| formula | symmetry | system | functional | remark | work function [eV] |
|---|---|---|---|---|---|
| Pt$_{2}$RhB | No. 59 | (100) slab, 5.6 Å film | r²SCAN | doubtful: the cells may differ in a second way, such as a distortion that only some of them made, so their differences needn't come from the stated change | 5.26 |
| Ga$_{2}$IrRuLa | No. 119 | (100) slab, 8.7 Å film | vdW-DF-cx | - | 3.95 |
| Ni$_{4}$Co | No. 87 | (110) slab, 7.8 Å film | HISS | doubtful: the cells may be in different spin or electronic states, so their differences needn't come from the stated change | 3.93 |
| TiGa2 | - | (001) film, about 12 Å thick, with In for the outermost Ga | r²SCAN | - | 3.95 |
| In$_{4}$ZnCa$_{5}$ | No. 123 | (110) slab, 10.7 Å film | PBEsol | doubtful: the cells may differ in a second way, such as a distortion that only some of them made, so their differences needn't come from the stated change | 3.18 |
| SnTiSb | No. 70 | (100) slab, 8.2 Å film | HSE12 | - | 4.25 |
| HfSn2PtSe8 | - | Ga substituting for Sn (site 2 of 2) in a sheet, 1 in 6 | HSE06 | - | 6.11 |
| NiHf$_{3}$Ge$_{2}$ | No. 62 | (100) slab, 10.6 Å film | PBEsol | - | 4.30 |
| C40 niobium digermanide | - | (0001) slab, 11.3 Å film | r2SCAN+SOC | - | 4.32 |
| Sn$_{4}$FeMn | No. 97 | (100) slab, 6.5 Å film | HISS | doubtful | 4.36 |
| Co$_{4}$Cr | No. 87 | (110) slab, 3.9 Å film | PBEsol | doubtful | 4.41 |
| BiHfMg | - | film with its surfaces parallel to the (100) planes, about 11 Å thick ({110} on the underlying tetragonal axes), with Al for the outermost Mg | PBEsol | - | 4.18 |
| AgSn4Sb5 | I4/mmm | (001) surface, 15.0 Å film | PBEsol | doubtful | 4.29 |
| IrK$_{2}$O$_{4}$ | No. 12 | (001) slab, 11.6 Å film | r2SCAN+D3(BJ) | - | 3.17 |
| AlNiCoRu | - | film with its surfaces parallel to the (100) planes, about 7 Å thick, with Ir for the outermost Al | PBEsol | - | 5.11 |
| TiRu3Al2 | - | (010) film, about 13 Å thick ({110} on the underlying cubic axes), with Ge for the outermost Al | HSE03 | doubtful | 4.62 |
| Mo$_{3}$TaTi$_{2}$ | - | film with its surfaces parallel to the (110) planes, about 9 Å thick, with W for the outermost Ti | r²SCAN | - | 4.72 |
| ZrHfAsP | No. 160 | (11$\bar{2}$0) slab, 7.3 Å film | r2SCAN+rVV10 | - | 4.01 |
| GaTi$_{3}$ | No. 59 | (100) slab, 9.2 Å film | HISS | - | 4.52 |
| B2 thorium monoantimonide | - | (110) slab, 10.8 Å film | HSE06 | - | 3.61 |
| Pd$_{2}$Nb | - | film with its surfaces parallel to the (010) planes, about 10 Å thick, with Ni for the outermost Pd | HSE12 | - | 4.15 |
| La$_{5}$CS$_{4}$ | No. 87 | (110) slab, 6.4 Å film | optB88-vdW | - | 2.74 |
| TiSiSb | - | film with its surfaces parallel to the (100) planes, about 9 Å thick (on the ordered crystal's own axes) | r²SCAN | - | 4.32 |
| Ti$_{2}$Te | No. 139 | (100) slab, 8.7 Å film | mBEEF | - | 3.67 |